DFT results

We ran r²SCAN on CuTiNbO₅ [P2₁] and found that its density is 4.30 g/cm³ and its cohesive energy is 6.23 eV/atom.